double perovskite Ba2YOsO6: calculated and measured properties

Curie-Weiss temperature
- calculated, DFT (r2SCAN): -379 K
- experiment: -700 K (double perovskite)